Computed values

HSE06 gives the (010) face of monoclinic MgMnF$_{4}$ (#15) (d$_{slab}$ = 10.8 Å) a theoretical band-gap energy of 5.21 eV.
r²SCAN+rVV10 predicts that the (110) face of cubic TiRuCoAl (#216) (d$_{slab}$ = 6.3 Å) has a theoretical band-gap energy of 0.00 eV.
HSE06 predicts that the (001) face of monoclinic Au$_{3}$Ag$_{2}$Zn$_{2}$ (#12) (d$_{slab}$ = 12.6 Å) has a theoretical band-gap energy of 0.00 eV.
r²SCAN+SOC gives the (110) face of tetragonal La$_{5}$PtZn$_{4}$ (#123) (d$_{slab}$ = 5.2 Å) a theoretical band-gap energy of 0.00 eV.
PBEsol+DMFT gives the (101) face of tetragonal CaFe$_{2}$Si$_{2}$ (#139) (d$_{slab}$ = 10.8 Å) a theoretical band-gap energy of 0.00 eV.
rMGGAC predicts that a (101) film of Zr2Ge (about 10 Å thick) has a theoretical band-gap energy of 0.00 eV.
HSE06 predicts that hexagonal UPdGa (#189) has a theoretical band-gap energy of 0.00 eV.
HSE06 predicts that the (11-20) surface of SrAgCu (P-6m2) (13.4 Å film) has a theoretical band-gap energy of 0.00 eV.
HISS gives tetragonal PdNiAu$_{6}$ (#139) a theoretical band-gap energy of 0.00 eV.
SCAN+rVV10 predicts that orthorhombic ordered In$_{0.25}$Ga$_{0.75}$As$_{0.25}$Sb$_{0.75}$ (#25) has a theoretical band-gap energy of 0.00 eV.
HSEsol gives the (100) face of orthorhombic MoIr$_{2}$ (#62) (d$_{slab}$ = 7.1 Å) a theoretical band-gap energy of 0.00 eV.
r2SCAN gives the (010) face of orthorhombic ordered Sc$_{0.6}$Ga$_{0.4}$N (#71) (d$_{slab}$ = 8.9 Å) a theoretical band-gap energy of 1.29 eV.
PBEsol gives the (10$\bar{1}$0) face of Zr$_{2}$GaC MAX phase (d$_{slab}$ = 14.3 Å) a theoretical band-gap energy of 0.00 eV.
HSE06 predicts that orthorhombic YGe$_{3}$ (#63) has a theoretical band-gap energy of 0.00 eV.
LDA predicts that the (001) face of monoclinic GeO$_{2}$ (germania) (#12) (d$_{slab}$ = 10.5 Å) has a theoretical band-gap energy of 2.72 eV. In the lab, bulk GeO2 (rutile, P42/mnm) shows a band gap of 4.68 eV.
vdW-DF-cx gives Ca3Zn (Pnma) a theoretical band-gap energy of 0.00 eV.